First-principles data

intermetallic La6Mg5In [Cmmm] was studied in r²SCAN, where its L* equals 80, its a* (CIELAB colour) equals 3, its CIE b* equals 0.00 and its chroma in the CIE L*a*b* colour space equals 3.
CuNa2P4O12 [C2/c] was studied in r²SCAN+U, where its avg. spin mag. moment per Cu (own + induced) equals 1 Bohr magnetons.
C12H11CdCl2N5O3 [P-1] was studied in r²SCAN+rVV10, where its elastic constant C24 equals -1.1 GPa, its elastic constant C25 equals -2.7 GPa, its elastic constant C26 equals 3.8 GPa, its elastic constant C34 equals -6.4 GPa, its elastic constant C35 equals -13.8 GPa and its elastic constant C36 equals 4.8 GPa.
Within r²SCAN, ordered Hf0.5Zr0.5NbSn [I4mm] (remark: metallic, and in good metals electrons carry most of the heat) is found to have a bulk/shear modulus ratio of 3.00, a vl of 4.59 km s⁻¹, a S-wave velocity VS of 2.20 km s⁻¹, an average sound velocity of 2.48 km s⁻¹, a TD of 267 K and a minimum lattice thermal conductivity κ_min of 0.66 W m-1 K-1.